Simulation summary

Ba2CaMgPb2 (space group P21/c), (2+2) SL | r2SCAN (remark: doubtful: the gap is so narrow that the bands may be inverted) | electron effective mass 0.21 m_e
InB2 (space group P6/mmm) | PET-OMAD-S (machine-learned potential) (remark: doubtful: it relaxed to a cell whose proportions differ from the given one's by over 8%) | elastic constant C11 303.5 GPa | elastic constant C12 116.6 GPa | elastic constant C13 79.74 GPa | elastic constant C33 135.1 GPa | elastic constant C44 -9.89 GPa
ordered Ta3Al0.5Ga0.5 (space group Amm2), (1+1) SL | optB86b-vdW | volume 17.2 Å³/atom
Mg2La3Ga (space group Cmmm) | SOGGA | density of states within about 0.4 eV of the Fermi level 0.923 states/eV per atom
C15 ScAl2 (space group Fd-3m) | PBEsol | formation energy -0.49 eV/atom [experimental value: formation enthalpy = -141.6 kJ/mol (reaction calorimetry)]
BaCo2GaAs (space group Cmme), (2+2) SL | PBEsol | formation energy -0.40 eV/atom
LiNbFePb (space group F-43m) | HSE06 | formation energy 0.37 eV/atom
Nb6CoRh (space group P-4m2), 2 + 2 superlattice | SevenNet-0 (machine-learned potential) | volume 16.9 Å³/atom